Formula	Space group	System	Functional	Remark	Result
BeCuO2	P42/mmc	temperature: 300, mass of: Be, mass: 27.0	Boltzmann equation in the hybrid HSE06, with Be's mass set to 27	without scattering by spins	orientationally averaged κph at room temperature from the BTE with HSE06 force constants and an artificial mass for one element 59.65 W m-1 K-1; maximum directional κ_lat at room temperature from the phonon BTE with HSE06 force constants and an artificial mass for one element 70.31 W m-1 K-1; smallest eigenvalue of κ_lat (HSE06, phonon BTE, T = 300 K, one element's mass altered) 38.34 W m-1 K-1; HSE06 BTE anisotropy factor of κ_lat (max/min over directions) at room temperature with the mass of one atomic species changed 1.83; HSE06-BTE mean phonon thermal conductivity κph at room temperature with no isotope disorder and the mass of one element substituted 62.07 W m-1 K-1; a-axis lattice thermal conductivity at room temperature (BTE, HSE06, atomic mass of one element modified) 70.31 W m-1 K-1
NiO (nickel(II) oxide)	Fm-3m	temperature: 300, mass of: O, mass: 4.0	Boltzmann equation in the hybrid HSE06, with O's mass set to 4	without scattering by spins	orientationally averaged κph at room temperature from the BTE with HSE06 force constants and an artificial mass for one element 84.67 W m-1 K-1; maximum directional κ_lat at room temperature from the phonon BTE with HSE06 force constants and an artificial mass for one element 84.67 W m-1 K-1; smallest eigenvalue of κ_lat (HSE06, phonon BTE, T = 300 K, one element's mass altered) 84.67 W m-1 K-1; HSE06 BTE anisotropy factor of κ_lat (max/min over directions) at room temperature with the mass of one atomic species changed 1.00; HSE06-BTE mean phonon thermal conductivity κph at room temperature with no isotope disorder and the mass of one element substituted 114.84 W m-1 K-1; a-axis lattice thermal conductivity at room temperature (BTE, HSE06, atomic mass of one element modified) 84.67 W m-1 K-1
T′-lanthanum cuprate	I4/mmm	temperature: 300, mass of: La, mass: 75.0	Boltzmann equation in the hybrid HSE06, with La's mass set to 75	without scattering by spins, k-mesh untested	orientationally averaged κph at room temperature from the BTE with HSE06 force constants and an artificial mass for one element 8.76 W m-1 K-1; maximum directional κ_lat at room temperature from the phonon BTE with HSE06 force constants and an artificial mass for one element 10.71 W m-1 K-1; smallest eigenvalue of κ_lat (HSE06, phonon BTE, T = 300 K, one element's mass altered) 4.86 W m-1 K-1; HSE06 BTE anisotropy factor of κ_lat (max/min over directions) at room temperature with the mass of one atomic species changed 2.20; HSE06-BTE mean phonon thermal conductivity κph at room temperature with no isotope disorder and the mass of one element substituted 8.81 W m-1 K-1; a-axis lattice thermal conductivity at room temperature (BTE, HSE06, atomic mass of one element modified) 10.71 W m-1 K-1
SnGa2BaO6	C2/m	temperature: 300, mass of: Ga, mass: 192.0	Boltzmann equation in the hybrid HSE06, with Ga's mass set to 192	-	orientationally averaged κph at room temperature from the BTE with HSE06 force constants and an artificial mass for one element 5.19 W m-1 K-1; maximum directional κ_lat at room temperature from the phonon BTE with HSE06 force constants and an artificial mass for one element 6.72 W m-1 K-1; smallest eigenvalue of κ_lat (HSE06, phonon BTE, T = 300 K, one element's mass altered) 3.14 W m-1 K-1; HSE06 BTE anisotropy factor of κ_lat (max/min over directions) at room temperature with the mass of one atomic species changed 2.14; HSE06-BTE mean phonon thermal conductivity κph at room temperature with no isotope disorder and the mass of one element substituted 5.25 W m-1 K-1; mean frequency-normalised phonon broadening at room temperature from HSE06 Boltzmann transport with one element's atomic mass artificially changed 2.44 %